Computed values

DFT (r2SCAN) gives YMg<sub>11</sub>Au [C2/m] a field gradient Vzz (Y) of 1.63 ×10²¹ V/m² and a field gradient's asymmetry (Y) of 0.92.
DFT (r2SCAN) gives YMgIrPd [F-43m] a states at the Fermi level per eV per atom of its element (Y 4d) of 0.29, a states at the Fermi level per eV per atom of its element (Ir 5d) of 0.21 and a states at the Fermi level per eV per atom of its element (Pd 4d) of 0.14.
r²SCAN + spin-orbit coupling predicts that CaVNiP<sub>2</sub> [I-4m2] has an orbital moments (spins along c, V) of -0.006 μB, an orbital moments (spins along c, Ni) of 0.010 μB, an orbital moments (spins along a, V) of -0.010 μB and an orbital moments (spins along a, Ni) of 0.006 μB.
DFT (r2SCAN) gives Sc<sub>11</sub>Ni<sub>4</sub>Cu<sub>9</sub> [Cmmm] a field gradient Vzz (Ni) of 4.47 ×10²¹ V/m², a field gradient's asymmetry (Ni) of 0.32, a quadrupole coupling size (Ni) of 17.5 MHz and a highest NQR line (Ni) of 8.91 MHz.
DFT (r2SCAN) predicts that La2IrAu3Al4 [P-4m2] (remark: metallic, and in good metals electrons carry most of the heat) has a bulk over shear modulus of 2.97, a longitudinal sound speed of 4.08 km/s, a transverse sound speed of 1.97 km/s, a mean sound speed of 2.21 km/s, a Debye temperature of 241 K and a minimum lattice thermal conductivity of 0.60 W/(m K).
DFT (r2SCAN) gives CaScMgPt<sub>2</sub> [I-4m2] an interband ε2 (3 eV) of 10 and an interband ε2 (5 eV) of 8.2.
hybrid DFT (HSE06) gives Rh<sub>3</sub>In<sub>2</sub>Sb [Cmcm] a computed band gap of 0.00 eV.
r²SCAN+rVV10 predicts that the 151Eu Mössbauer resonance in Eu(NH<sub>3</sub>)<sub>2</sub>Cl<sub>2</sub> [C2/m] has an isomer shift against EuF3 (Eu) of -13.5 mm/s, a quadrupole coupling (Eu) of -16.50 mm/s, a field gradient Vzz (Eu) of -13.1 ×10²¹ V/m² and a field gradient's asymmetry (Eu) of 0.55.